[DFT-LDA] ordered Ta₀.₂₅Nb₀.₇₅Al₃ (P2/m), point defect Ga_Al (site 1 of 6), substitution level 1/24: density of states N(E) averaged over approximately EF ± 0.4 eV = 0.177 states/eV per atom